{"formula": "amorphous InGaZnO4 (a-InGaZnO4)", "case": "O atom (bonded to 2 In and 1 Ga; 2.99 Å from the defect) at interstitial H (charge -1; as a hydroxyl; nearest metals Ga at 2.2 Å, Ga at 2.5 Å, Ga at 2.7 Å, Zn at 2.8 Å and In at 3.0 Å)", "xc": "DFT (r2SCAN)", "remark": "not checked against measurements; a learned potential made the glass; metals trap two of the electrons, and in HSE06 such forms are almost never as stable as charge +1; includes a lasting rearrangement of the glass; without the cell's charged background, about 0.2 eV higher per unit of positive charge; with the core hole its sign may differ", "O 1s binding energy shift in the initial-state approximation, relative to the O mean in the pristine film [eV]": -0.44, "initial-state chemical shift of the O 1s XPS binding energy from the same atom's defect-free value [eV]": 0.05}
{"formula": "amorphous In-Ga oxide (In:Ga = 1:5)", "case": "O atom (bonded to 1 In and 2 Ga; 3.43 Å from the defect) at interstitial H (charge +1; as a hydroxyl; nearest metals Ga at 2.3 Å, Ga at 2.6 Å, Ga at 2.6 Å, Ga at 2.7 Å and Ga at 2.9 Å)", "xc": "DFT (r2SCAN)", "remark": "not checked against measurements; a learned potential made the glass; without the cell's charged background, about 0.2 eV higher per unit of positive charge; with the core hole its sign may differ", "O 1s binding energy shift in the initial-state approximation, relative to the O mean in the pristine film [eV]": -0.20, "initial-state chemical shift of the O 1s XPS binding energy from the same atom's defect-free value [eV]": 0.12}
{"formula": "amorphous InGaZnO_x (In/Ga/Zn molar ratio 10/1/1)", "case": "O atom (bonded to 4 In; 2.78 Å from the defect) at an O vacancy holding one H (charge +1; as H on metal; the missing O was bonded to 4 In; nearest metals In at 2.1 Å, In at 2.2 Å, In at 2.3 Å, In at 2.6 Å and In at 3.5 Å)", "xc": "DFT (r2SCAN)", "remark": "not checked against measurements; a learned potential made the glass; without the cell's charged background, about 0.2 eV higher per unit of positive charge; with the core hole its sign may differ", "O 1s binding energy shift in the initial-state approximation, relative to the O mean in the pristine film [eV]": -0.04, "initial-state chemical shift of the O 1s XPS binding energy from the same atom's defect-free value [eV]": -0.12}
{"formula": "a-In-Zn-O (cation ratio In:Zn = 1:3)", "case": "O atom (bonded to 3 In and 1 Zn; 3.68 Å from the defect) at an O vacancy (charge +2; the missing O was bonded to 1 In and 3 Zn; nearest metals Zn at 2.0 Å, Zn at 2.3 Å, In at 2.6 Å, Zn at 2.7 Å and Zn at 3.3 Å)", "xc": "DFT (r2SCAN)", "remark": "not checked against measurements; a learned potential made the glass; without the cell's charged background, about 0.2 eV higher per unit of positive charge; with the core hole its sign may differ", "O 1s binding energy shift in the initial-state approximation, relative to the O mean in the pristine film [eV]": 0.25, "initial-state chemical shift of the O 1s XPS binding energy from the same atom's defect-free value [eV]": -0.05}
{"formula": "amorphous InGaZnO_x (In/Ga/Zn molar ratio 3/1/1)", "case": "O atom (neighbours In at 2.08 Å (which has 6 O), In at 2.17 Å (5 O), In at 2.18 Å (4 O); 2.82 Å from the defect) at an O vacancy (charge 0; the missing O was bonded to 3 In; nearest metals In at 1.9 Å, In at 1.9 Å, In at 2.0 Å, Ga at 3.5 Å and In at 3.8 Å)", "xc": "DFT (r2SCAN)", "remark": "not checked against measurements; a learned potential made the glass; with the core hole its sign may differ", "O 1s binding energy shift in the initial-state approximation, relative to the O mean in the pristine film [eV]": -0.21, "initial-state chemical shift of the O 1s XPS binding energy from the same atom's defect-free value [eV]": 0.23}
{"formula": "amorphous InGaZnO_x (In/Ga/Zn molar ratio 1/3/2)", "case": "O atom (bonded to 3 Ga; to 3 Ga and 1 Zn without the defect; 3.94 Å from the defect) at interstitial H (charge -1; as H on metal; nearest metals Zn at 1.9 Å, In at 1.9 Å, Ga at 2.6 Å, In at 2.8 Å and Zn at 2.8 Å)", "xc": "DFT (r2SCAN)", "remark": "not checked against measurements; a learned potential made the glass; usually not the lowest form at this charge; includes a lasting rearrangement of the glass; without the cell's charged background, about 0.2 eV higher per unit of positive charge; with the core hole its sign may differ", "O 1s binding energy shift in the initial-state approximation, relative to the O mean in the pristine film [eV]": -0.06, "initial-state chemical shift of the O 1s XPS binding energy from the same atom's defect-free value [eV]": 0.01}
{"formula": "amorphous InGaZnO_x (In/Ga/Zn molar ratio 1/1/2)", "case": "O atom (bonded to 1 In, 1 Ga and 2 Zn; 3.98 Å from the defect) at interstitial H (charge +1; as a hydroxyl; nearest metals Zn at 2.4 Å, Zn at 2.6 Å, Zn at 2.9 Å, In at 2.9 Å and In at 3.4 Å)", "xc": "DFT (r2SCAN)", "remark": "not checked against measurements; a learned potential made the glass; without the cell's charged background, about 0.2 eV higher per unit of positive charge; with the core hole its sign may differ", "O 1s binding energy shift in the initial-state approximation, relative to the O mean in the pristine film [eV]": -0.01, "initial-state chemical shift of the O 1s XPS binding energy from the same atom's defect-free value [eV]": 0.03}
{"formula": "a-In-Ga-O (cation ratio In:Ga = 1:1)", "case": "O atom (bonded to 2 In and 2 Ga; 2.85 Å from the defect) at an O vacancy (charge +2; the missing O was bonded to 2 In and 1 Ga; nearest metals In at 2.2 Å, In at 2.4 Å, Ga at 2.8 Å, Ga at 3.1 Å and Ga at 3.4 Å)", "xc": "DFT (r2SCAN)", "remark": "not checked against measurements; a learned potential made the glass; includes a lasting rearrangement of the glass; without the cell's charged background, about 0.2 eV higher per unit of positive charge; with the core hole its sign may differ", "O 1s binding energy shift in the initial-state approximation, relative to the O mean in the pristine film [eV]": 0.11, "initial-state chemical shift of the O 1s XPS binding energy from the same atom's defect-free value [eV]": -0.43}
{"formula": "a-In-Ga-O (cation ratio In:Ga = 3:1)", "case": "O atom (bonded to 4 In; 3.53 Å from the defect) at interstitial H (charge -1; as a hydroxyl; nearest metals Ga at 2.5 Å, Ga at 2.5 Å, In at 2.5 Å, In at 2.6 Å and In at 2.7 Å)", "xc": "DFT (r2SCAN)", "remark": "not checked against measurements; a learned potential made the glass; metals trap two of the electrons, and in HSE06 such forms are almost never as stable as charge +1; without the cell's charged background, about 0.2 eV higher per unit of positive charge; with the core hole its sign may differ", "O 1s binding energy shift in the initial-state approximation, relative to the O mean in the pristine film [eV]": 0.37, "initial-state chemical shift of the O 1s XPS binding energy from the same atom's defect-free value [eV]": -0.04}
{"formula": "amorphous Ga2O3", "case": "O atom (bonded to 3 Ga; 3.69 Å from the defect) at interstitial H (charge -1; as H on metal; nearest metals Ga at 1.7 Å, Ga at 1.8 Å, Ga at 2.6 Å, Ga at 3.2 Å and Ga at 3.4 Å)", "xc": "DFT (r2SCAN)", "remark": "not checked against measurements; a learned potential made the glass; usually not the lowest form at this charge; without the cell's charged background, about 0.2 eV higher per unit of positive charge; with the core hole its sign may differ", "O 1s binding energy shift in the initial-state approximation, relative to the O mean in the pristine film [eV]": -0.14, "initial-state chemical shift of the O 1s XPS binding energy from the same atom's defect-free value [eV]": -0.34}
{"formula": "amorphous InGaZnO_x (In/Ga/Zn molar ratio 2/1/1)", "case": "O atom (bonded to 3 In and 1 Ga; 2.78 Å from the defect) at an O vacancy (charge +2; the missing O was bonded to 2 In and 2 Zn; nearest metals Zn at 2.2 Å, Zn at 2.4 Å, In at 2.5 Å, In at 2.7 Å and Ga at 2.9 Å)", "xc": "DFT (r2SCAN)", "remark": "not checked against measurements; a learned potential made the glass; includes a lasting rearrangement of the glass; without the cell's charged background, about 0.2 eV higher per unit of positive charge; with the core hole its sign may differ", "O 1s binding energy shift in the initial-state approximation, relative to the O mean in the pristine film [eV]": 0.22, "initial-state chemical shift of the O 1s XPS binding energy from the same atom's defect-free value [eV]": 0.38}
{"formula": "amorphous InGaZnO_x (In/Ga/Zn molar ratio 4/2/3)", "case": "O atom (bonded to 2 In, 1 Ga and 1 Zn; 2.64 Å from the defect) at an O vacancy (charge +2; the missing O was bonded to 2 In, 1 Ga and 1 Zn; nearest metals Zn at 2.0 Å, In at 2.2 Å, Ga at 2.3 Å, In at 2.6 Å and Zn at 3.1 Å)", "xc": "DFT (r2SCAN)", "remark": "not checked against measurements; a learned potential made the glass; without the cell's charged background, about 0.2 eV higher per unit of positive charge; with the core hole its sign may differ", "O 1s binding energy shift in the initial-state approximation, relative to the O mean in the pristine film [eV]": 0.36, "initial-state chemical shift of the O 1s XPS binding energy from the same atom's defect-free value [eV]": 0.11}
{"formula": "amorphous HfO2 film on amorphous InGaZn4O7", "case": "model's only O atom bonded to three Ga in the amorphous InGaZn4O7 in a stack", "xc": "PBEsol on HSE06 geometries", "remark": "atoms' shifts narrowly missed their lab check; one small model of the interface", "O 1s ΔBE (initial state) vs. the a-InGaZn4O7 interior average [eV]": 0.30}
{"formula": "a-Ga-Zn-O (cation ratio Ga:Zn = 1:1)", "case": "O atom (bonded to 2 Ga and 1 Zn; to 1 Ga and 2 Zn without the defect; 3.46 Å from the defect) at an O vacancy (charge +2; the missing O was bonded to 1 Ga and 3 Zn; nearest metals Ga at 2.5 Å, Zn at 2.6 Å, Zn at 2.7 Å, Zn at 2.8 Å and Ga at 3.6 Å)", "xc": "DFT (r2SCAN)", "remark": "not checked against measurements; a learned potential made the glass; includes a lasting rearrangement of the glass; without the cell's charged background, about 0.2 eV higher per unit of positive charge; with the core hole its sign may differ", "O 1s binding energy shift in the initial-state approximation, relative to the O mean in the pristine film [eV]": 0.43, "initial-state chemical shift of the O 1s XPS binding energy from the same atom's defect-free value [eV]": 0.96}
{"formula": "amorphous In-Ga-Zn oxide (In:Ga:Zn = 5:1:3)", "case": "O atom (bonded to 2 In, 1 Ga and 1 Zn; 3.69 Å from the defect) at interstitial H (charge +1; as a hydroxyl; nearest metals Zn at 2.4 Å, In at 2.7 Å, Ga at 2.8 Å, In at 2.8 Å and Zn at 3.0 Å)", "xc": "DFT (r2SCAN)", "remark": "not checked against measurements; a learned potential made the glass; without the cell's charged background, about 0.2 eV higher per unit of positive charge; with the core hole its sign may differ", "O 1s binding energy shift in the initial-state approximation, relative to the O mean in the pristine film [eV]": 0.18, "initial-state chemical shift of the O 1s XPS binding energy from the same atom's defect-free value [eV]": 0.16}
{"formula": "amorphous InGaZnO_x (In/Ga/Zn molar ratio 1/2/1)", "case": "O atom (bonded to 1 Ga and 3 Zn; 3.31 Å from the defect) at interstitial H (charge +1; as a hydroxyl; nearest metals Zn at 2.4 Å, Ga at 2.4 Å, In at 2.4 Å, Ga at 2.8 Å and In at 2.8 Å)", "xc": "DFT (r2SCAN)", "remark": "not checked against measurements; a learned potential made the glass; without the cell's charged background, about 0.2 eV higher per unit of positive charge; with the core hole its sign may differ", "O 1s binding energy shift in the initial-state approximation, relative to the O mean in the pristine film [eV]": 0.48, "initial-state chemical shift of the O 1s XPS binding energy from the same atom's defect-free value [eV]": 0.02}
{"formula": "amorphous InGaZnO_x (In/Ga/Zn molar ratio 4/1/1)", "case": "O atom (bonded to 3 In; to 2 In and 1 Ga without the defect; 3.55 Å from the defect) at interstitial H (charge +1; as a hydroxyl; nearest metals In at 2.7 Å, In at 2.7 Å, In at 2.8 Å, In at 3.0 Å and In at 3.1 Å)", "xc": "DFT (r2SCAN)", "remark": "not checked against measurements; a learned potential made the glass; the structure isn't a minimum in HSE06; includes a lasting rearrangement of the glass; without the cell's charged background, about 0.2 eV higher per unit of positive charge; with the core hole its sign may differ", "O 1s binding energy shift in the initial-state approximation, relative to the O mean in the pristine film [eV]": -0.87, "initial-state chemical shift of the O 1s XPS binding energy from the same atom's defect-free value [eV]": 0.04}
{"formula": "amorphous InGaZnO_x (In/Ga/Zn molar ratio 2/1/2)", "case": "O atom (bonded to 1 In and 2 Zn; 3.18 Å from the defect) at an O vacancy (charge 0; the missing O was bonded to 2 In and 2 Zn; nearest metals Zn at 1.8 Å, In at 1.9 Å, Zn at 2.2 Å, In at 2.5 Å and In at 2.9 Å)", "xc": "DFT (r2SCAN)", "remark": "not checked against measurements; a learned potential made the glass; it may ionize in a larger cell; with the core hole its sign may differ", "O 1s binding energy shift in the initial-state approximation, relative to the O mean in the pristine film [eV]": -0.34, "initial-state chemical shift of the O 1s XPS binding energy from the same atom's defect-free value [eV]": 0.06}
{"formula": "amorphous InGaZnO_x (In/Ga/Zn molar ratio 1/3/6)", "case": "O atom (neighbours Ga at 1.93 Å (which has 4 O), Zn at 2.00 Å (4 O), Zn at 2.00 Å (4 O), In at 2.51 Å (5 O); 2.87 Å from the defect) at an O vacancy (charge +2; the missing O was bonded to 1 In and 2 Zn; nearest metals In at 2.3 Å, Zn at 2.6 Å, Zn at 2.9 Å, Zn at 2.9 Å and Zn at 3.1 Å)", "xc": "DFT (r2SCAN)", "remark": "not checked against measurements; a learned potential made the glass; without the cell's charged background, about 0.2 eV higher per unit of positive charge; with the core hole its sign may differ", "O 1s binding energy shift in the initial-state approximation, relative to the O mean in the pristine film [eV]": 0.65, "initial-state chemical shift of the O 1s XPS binding energy from the same atom's defect-free value [eV]": 0.49}
{"formula": "a-In-Zn-O (cation ratio In:Zn = 2:1)", "case": "O atom (bonded to 1 In and 2 Zn; 1.71 Å from the defect) at interstitial H (charge -1; as a hydroxyl; nearest metals In at 2.6 Å, Zn at 2.7 Å, In at 2.7 Å, In at 2.7 Å and Zn at 2.8 Å)", "xc": "DFT (r2SCAN)", "remark": "not checked against measurements; a learned potential made the glass; it may ionize in a larger cell; metals trap two of the electrons, and in HSE06 such forms are almost never as stable as charge +1; without the cell's charged background, about 0.2 eV higher per unit of positive charge; with the core hole its sign may differ", "O 1s binding energy shift in the initial-state approximation, relative to the O mean in the pristine film [eV]": -0.29, "initial-state chemical shift of the O 1s XPS binding energy from the same atom's defect-free value [eV]": 0.12}
{"formula": "amorphous InGaZnO_x (In/Ga/Zn molar ratio 3/1/2)", "case": "O atom (bonded to 3 In and 1 Zn; 2.62 Å from the defect) at an O vacancy (charge +2; the missing O was bonded to 2 In and 2 Zn; nearest metals Zn at 2.1 Å, In at 2.4 Å, In at 2.5 Å, Zn at 2.5 Å and In at 3.2 Å)", "xc": "DFT (r2SCAN)", "remark": "not checked against measurements; a learned potential made the glass; without the cell's charged background, about 0.2 eV higher per unit of positive charge; with the core hole its sign may differ", "O 1s binding energy shift in the initial-state approximation, relative to the O mean in the pristine film [eV]": 0.71, "initial-state chemical shift of the O 1s XPS binding energy from the same atom's defect-free value [eV]": 0.60}
{"formula": "amorphous In-Zn oxide (In:Zn = 1:2)", "case": "O atom (bonded to 3 In and 1 Zn; 3.39 Å from the defect) at an O vacancy holding two H (charge 0; as two H on metals; the missing O was bonded to 4 In; nearest metals In at 2.3 Å, In at 2.6 Å, In at 2.6 Å, In at 2.8 Å and Zn at 3.0 Å)", "xc": "DFT (r2SCAN)", "remark": "not checked against measurements; a learned potential made the glass; with the core hole its sign may differ", "O 1s binding energy shift in the initial-state approximation, relative to the O mean in the pristine film [eV]": 0.39, "initial-state chemical shift of the O 1s XPS binding energy from the same atom's defect-free value [eV]": 0.10}
{"formula": "amorphous InGaZnO_x (In/Ga/Zn molar ratio 2/2/1)", "case": "O atom (bonded to 2 Ga and 1 Zn; 2.65 Å from the defect) at interstitial H (charge -1; as H on metal; nearest metals Zn at 1.7 Å, Ga at 1.7 Å, Ga at 3.1 Å, Ga at 3.4 Å and Zn at 3.5 Å)", "xc": "DFT (r2SCAN)", "remark": "not checked against measurements; a learned potential made the glass; usually not the lowest form at this charge; without the cell's charged background, about 0.2 eV higher per unit of positive charge; with the core hole its sign may differ", "O 1s binding energy shift in the initial-state approximation, relative to the O mean in the pristine film [eV]": 0.10, "initial-state chemical shift of the O 1s XPS binding energy from the same atom's defect-free value [eV]": -0.12}
{"formula": "amorphous In-Zn oxide (In:Zn = 1:1)", "case": "O atom (bonded to 3 In and 1 Zn; 2.71 Å from the defect) at an O vacancy holding one H (charge +1; as H on metal; the missing O was bonded to 3 In and 1 Zn; nearest metals In at 2.0 Å, In at 2.3 Å, In at 2.5 Å, Zn at 2.6 Å and Zn at 2.6 Å)", "xc": "DFT (r2SCAN)", "remark": "not checked against measurements; a learned potential made the glass; without the cell's charged background, about 0.2 eV higher per unit of positive charge; with the core hole its sign may differ", "O 1s binding energy shift in the initial-state approximation, relative to the O mean in the pristine film [eV]": 0.35, "initial-state chemical shift of the O 1s XPS binding energy from the same atom's defect-free value [eV]": -0.24}